Calculated properties

[r2SCAN+rVV10] ScHf5CuTe2 (Amm2): atomic volume = 20.6 Å³ per atom
[r2SCAN] actinium germanide Ac4Ge3 (I-43d): atomic volume = 33.6 Å³ per atom
[r2SCAN+rVV10] cesium rubidium hafnium oxide CsRbHfO3 (Pnma): atomic volume = 20.0 Å³ per atom
[r2SCAN] RbB18N18(N3) (Pm): atomic volume = 10.9 Å³ per atom